Computed values

* zinc blende Al0.67Sc0.33N with P on 8.33% of the anion sites, stress-free, one quasi-random Al32Sc16P4N44 cell: r²SCAN+rVV10 (remark: not checked against measurements) cell length a 4.612 Å
* solid Ti(C5H5)(NMe2)2Cl, molecular crystal, space group P21/c, 4 formula units per primitive cell: rev-vdW-DF2 mass density 1.365 g/cm3, cell edge length parallel to the unique axis 10.967 Å, lowest zone-centre optical phonon wavenumber 25 cm-1
* free-standing 2H-MoSe2 monolayer with In at the Mo site: HSE06 (remark: a charge is only barely stable; such values missed their lab check) charge-state transition level (1+/0) referenced to the VBM 0.03 eV, donor ionization energy (1+/0) 1.95 eV, ε(+1/0) vs. vacuum -5.70 eV, charge-state transition level (1-/2-) referenced to the VBM 1.97 eV, charge-state transition level (1-/2-) under the CBM 0.00 eV, ε(-1/-2) vs. vacuum -3.75 eV
* Ge(100)-p(2×2) + 6.3 Cl/nm², adsorbed on the bare buckled-dimer surface, removal of one surface atom as GeCl4(g), 1.28 nm² slab cell: r²SCAN+rVV10 (remark: not checked against measurements; an upper bound) minimum removal energy over the sites sampled, any ligands coming from the surface 4.59 eV
* V_O with 2 added H near the a-Al2O3/a-InGaZnO4 interface, within non-crystalline Al2O3, 0.4 Å from interface no. 2: HSE06 (remark: one site in one model; not checked against measurements) binding energy against dissociation into 2 free H atoms (positive = bound), with charge +1 conserved 3.67 eV, binding energy against dissociation into 2 free H atoms (positive = bound), with charge 0 conserved 4.09 eV
* the reaction CH3OH(g) → 1/4 CO2(g) + 3/4 CH4(g) + 1/2 H2O(g): optB88-vdW//rev-vdW-DF2 (remark: not checked against measurements) electronic reaction energy ΔEr -0.68 eV, ΔrG at 200 °C, pi = 1 bar for every gas -0.99 eV, ΔrG at 300 °C, pi = 1 bar for every gas -1.04 eV, ΔrG at 400 °C, pi = 1 bar for every gas -1.10 eV
* the reaction CH3NCCH2* → CH3NCCH* + H* on Al-terminated RuAl(100): harmonic transition-state theory on optB88-vdW//rev-vdW-DF2 (remark: the same calculation in rev-vdW-DF2 missed its lab check on barriers) log10(kf/s⁻¹) at 200 °C -2.7, log10(kf/s⁻¹) at 300 °C 0.1, log10(kf/s⁻¹) at 400 °C 2.1, log10 of the reverse reaction rate per site in s⁻¹ at unit coverages and 300 °C 4.8, log10 of the reactive sticking coefficient at 300 °C 0.0
* tetragonal TaP (tantalum monophosphide) (I4_1md), free-standing (112) slab, 1.09 nm thick,, Ta-terminated upper face, dissimilar lower face, 10 atomic layers: r²SCAN (remark: this method missed its lab check on elements' work functions; magnetic here, unlike the bulk, perhaps spuriously) work function Φ averaged over both faces 4.15 eV
* AlH(CH3) adsorbed on Al-terminated θ-CuAl2(001) precovered with 2.2 hfac per nm², 1.83 nm² cell, hfac: hexafluoroacetylacetonate: rev-vdW-DF2 (remark: the layer rearranges into a lower form than its reference; the search may have missed a lower arrangement of the layer) net Bader charge of the adsorbate 0.18 e, work-function difference between the surface with and without the adsorbate -0.07 eV, highest harmonic wavenumber of the adsorbate 3026 cm-1
* the gas-phase ligand exchange MoO2Br2 + SiH2Cl2 → MoH(O)2Br + SiHBrCl2: ωB97M-V//ωB97X-D3(BJ) (remark: not checked against measurements) enthalpy barrier at 298 K with respect to the free reactants on the singlet potential energy surface 106.9 kJ mol⁻¹
* cubic scandium sesquioxide, N-on-O substitution (NO), ground-state configuration in each charge state: DD-r²SCAN (remark: not checked against measurements) charge-state transition level (2+/0) referenced to the VBM 2.26 eV, pressure dependence of the (+2/0) level above EV, d(ET − EV)/dP -9 meV/GPa, ∂(E_CBM − ε(+2/0))/∂P 17 meV/GPa
* gas-phase electron–WH2 collision process yielding the WH⁺ fragment ion, a neutral H atom and 2 free electrons: B2GP-PLYP-D3(BJ)//ωB97X-D3(BJ) (remark: not checked against measurements) minimum energy thermochemically required for the reaction at 0 K 10.73 eV
* amorphous InZnO_x (In/Zn = 1/1), O atom (neighbours Zn at 2.07 Å (which has 5 O), Zn at 2.09 Å (4 O), In at 2.12 Å (6 O), In at 2.18 Å (6 O)), melt-quench model no. 4, without defects, 1 eV smearing, energy calibration from the experimental ZnO peak position: r²SCAN with half a core hole (remark: such values missed their lab check; a learned potential made the glass) leading-edge position of the O K-edge XAS at σ_abs = 0.25 Mb 531.39 eV, center of gravity of the O K-edge absorption from 528 to 548 eV 538.38 eV, oxygen K-edge absorption peak energy (1st of 3 peaks) 534.7 eV, energy of the 2nd of 3 peaks in the O K-edge XANES 538.7 eV, energy of the 3rd of 3 peaks in the O K-edge XAS spectrum 541.6 eV
* lone molybdenum adatom on monolayer MoTe2, without surface reaction: rev-vdW-DF2 (remark: the same calculation in r2SCAN+rVV10 missed its lab check; an atom lies within the surface) Eb = E_slab + E_atom − E_slab+atom 3.95 eV
* monoclinic InGaZnO4 (indium gallium zinc oxide) (P2/m), pair made of a Li-on-Zn substitution and an In-site vacancy (LiZn–VIn), cations ordered, In site, first shell of 6 O with mean distance 2.19 Å, m_tot = 2 μB at q = -2 and 1 μB at q = -3: r²SCAN (remark: one charge is never the lowest (negative U); the pair isn't bound at some charges; from an extrapolated curve; such values missed their lab check) reorganisation energy λ for q = -2, starting at the q = -3 equilibrium geometry 0.36 eV, Huang-Rhys parameter for charge state -2, from the relaxed geometry of charge state -3 8.1
* cubic aluminium arsenide, Fe interstitial (Fe_i), charge q = 0, 2S = 2, n_def = 1×10²⁰ cm⁻³: HSE06 (partly with r²SCAN force constants) + T-matrix and Boltzmann transport (remark: the same calculation in r2SCAN missed its lab check; leaves out scattering by the defect's spin or reorientation) mean inverse phonon lifetime at 0.5 THz from defect-induced force-constant changes alone 0.0023 ns⁻¹, mean inverse phonon lifetime at 1 THz from defect-induced force-constant changes alone 0.038 ns⁻¹, mean inverse phonon lifetime at 1.5 THz from defect-induced force-constant changes alone 0.24 ns⁻¹, mean inverse phonon lifetime at 2 THz from defect-induced force-constant changes alone 1.4 ns⁻¹, mean inverse phonon lifetime at 3 THz from defect-induced force-constant changes alone 24 ns⁻¹, mean inverse phonon lifetime at 4 THz from defect-induced force-constant changes alone 25 ns⁻¹
* polar o-phase (Pca21) ZrO2 (010) film with 2 layers of metal ions and vacuum on both sides, polar direction c, at the film's own equilibrium in-plane lattice, areas of the bulk-truncated cell, no surface passivation: r²SCAN+rVV10 (remark: this method missed its lab check; the film left that phase as it relaxed, and what it became depends on the search) interlayer relaxation between cation layers 1 and 2 relative to the bulk (numbered from the surface, averaged over both faces) 2.3 %
* Si3H8 on Si-terminated C54-TiSi2(111): detailed balance with unit sticking on rev-vdW-DF2 (remark: this method missed its lab check on binding energies; some starts fell apart, so it may be short-lived) log10(k_des/s⁻¹) at 200 °C 9.7, log10(k_des/s⁻¹) at 300 °C 11.1, log10(k_des/s⁻¹) at 400 °C 12.1
* lithium–vanadium neutral-atom pair in isolation, lowest-lying state found, central collision (b = 0), energy in the centre-of-mass frame: scalar-relativistic PBE0 (remark: not checked against measurements) r_min(E = 1 eV) 1.716 Å, r_min(E = 3 eV) 1.477 Å, r_min(E = 10 eV) 1.136 Å, r_min(E = 30 eV) 0.880 Å, r_min(E = 100 eV) 0.621 Å, r_min(E = 300 eV) 0.4175 Å
* dehydrated a-SiO2 surface carrying free OH groups (1.4 per nm²) alongside strained, exposed Si atoms, surface O atom (bonded to Si, and to In of the adsorbate; 0.8 Å below the adsorbate-free surface's top heavy atom) beside reacted InMe3 (split into C2H6In (on O) and CH3 (on Si)), surface coverage 0.69 nm⁻²: r²SCAN ΔSCF on r²SCAN+rVV10 geometries (remark: its lab check passed, but had no case like this; one small patch, and a learned potential made the glass; the surface is metastable, as it has a lower form; other products may be lower) O 1s core-electron binding energy (CEBE) from the adsorbate-free substrate's vacuum level on a scale anchored to one measured line 536.05 eV, XPS chemical shift of O 1s from the substrate component -2.12 eV, initial-state O 1s chemical shift referenced to the substrate signal -1.47 eV, screening component of the substrate-referenced oxygen 1s binding-energy shift -0.65 eV
* bilayer of α-In2Se3 (fourfold side down) sliding from AbBcA BcCaB to AbBcA CaAbC stacking, registry given bottom first, anions in caps: LDA (remark: not checked against measurements; a layer's own planes slip at some shifts, so it may keep its form only by symmetry) lattice constant a (taken from the isolated layer and kept fixed) 3.982 Å
* adsorbed AsH3 on unpassivated Si(100) with a p(2×2) buckled-dimer reconstruction, intact molecule, surface coverage 0.85 nm^-2: r²SCAN+rVV10 (remark: at best metastable, as a reacted form is lower in r2SCAN+rVV10) shortest As_ads–Si_surf bond distance 2.42 Å, maximum adsorption-induced As–H bond length change -0.017 Å
* strontium–lead neutral-atom pair in isolation, lowest electronic state obtained, classical binary collision, repulsive part of the potential only, energy in the centre-of-mass frame: scalar-relativistic Hartree-Fock (remark: not checked against measurements) transport cross-section σtr at E = 100 eV 5.93 Å², transport cross-section σtr at E = 300 eV 3.65 Å², transport cross-section σtr at E = 1000 eV 2.05 Å², transport cross-section σtr at E = 3000 eV 1.12 Å²
* 47° asymmetrical (-3 7 -6)//(-3 1 -6) boundary in C11b-structured WSi2: PBEsol with spin–orbit coupling + Landauer transport (remark: the same calculation in r2SCAN missed its lab check on pure metals' clean boundaries; a lower structure may exist; sensitive to the cell, as the crystal has few channels) area-specific resistance 20.1 fΩ m², electron reflection coefficient R (mean), (-3 7 -6) side incidence 74.3 %, electron reflection coefficient R (mean), (-3 1 -6) side incidence 76.6 %, ballistic Landauer conductance per unit area 0.03749 ×10¹⁵ S/m²